DFT results

compound, case, theory, remark, result
clean Ta(110), "ordered monolayer of the thiol C11H24S (R-SH → RS* + ½ H2, R = undecyl), coverage 4.35 molecules nm⁻², 1 per surface cell", optB88-vdW on rev-vdW-DF2 geometries, not checked against measurements, monolayer formation energy per molecule from the uncoated substrate and the vapor (negative values favorable) -3.87 eV
bare Al(111), "ordered monolayer of the phosphonic acid C6H2F5O3P (R-PO(OH)2 → RPO3H* + ½ H2, R = pentafluorophenyl), 3.63 molecules per nm², 2 per cell", r2SCAN+rVV10 on rev-vdW-DF2 geometries, not checked against measurements; a thicker slab binds a little more weakly, monolayer formation energy per molecule from the uncoated substrate and the vapor (negative values favorable) -2.87 eV
clean Ni(111), "ordered monolayer of the carboxylic acid C9H18O2 (R-COOH → RCOO* + ½ H2, R = octyl), coverage 4.81 molecules nm⁻², 1 per surface cell", r2SCAN+rVV10 on rev-vdW-DF2 geometries, not checked against measurements, monolayer formation energy per molecule from the uncoated substrate and the vapor (negative values favorable) -1.77 eV; bare-surface work function Φ0 5.00 eV
bare wurtzite ZnO(10-10), "ordered monolayer of the carboxylic acid C3H6O2 (R-COOH → RCOO* + H*, R = ethyl, H* on a surface anion), 2.98 molecules per nm², 1 per cell", r2SCAN+rVV10 on rev-vdW-DF2 geometries, not checked against measurements, monolayer formation energy per molecule from the uncoated substrate and the vapor (negative values favorable) -2.66 eV